copper disulphide (CuS2) (Pa-3), (001) facet, 11.4 Å thick film
functional: LDA
specific surface energy: 0.44 J/m2

zinc blende Si0.5Ge0.5, neutral silicon-on-germanium antisite defect, simulation box of 32 atoms
functional: PBE
mean radial displacement of the defect's first coordination shell (positive outward): -0.042 angstrom
maximum host-atom displacement: 0.042 angstrom

InAs, (110) film, about 11 Å thick
functional: SCAN
conduction band minimum below the vacuum level: 4.18 eV

WGeSi (Ibam), (100) surface, 4.0 Å film
functional: r2SCAN
remark: doubtful: it includes the strain energy of another functional's geometry
specific surface energy: 1.77 J/m2

cubic cadmium difluoride, bismuth replacing cadmium, site fraction 1/8
functional: PBE
length of lattice vector a: 5.559 angstrom
avg. dopant–NN distance (8 neighbors): 2.374 angstrom
change in average atomic volume: 4.397 %

ordered AgBr0.75Cl0.25 (Pm-3m), lead replacing silver (next to 4 Br and 2 Cl), site fraction 1/16
functional: PBE
calculated largest energy gap near the Fermi level: 0.817 eV
calculated ε(lowest unoccupied) − ε(highest occupied): 0.000 eV

AlCoAg (I4mm), neutral silver monovacancy, simulation box of 27 atoms
functional: PBEsol
mean radial displacement of the defect's first coordination shell (positive outward): -0.024 angstrom
maximum host-atom displacement: 0.097 angstrom

cubic aluminium antimonide(110) surface, 8.7 Å thick film
functional: PBEsol+D3
conduction band minimum below the vacuum level: 4.26 eV
observed: electron affinity = 3.65 eV (single crystal, (110) face, photoelectric threshold minus gap)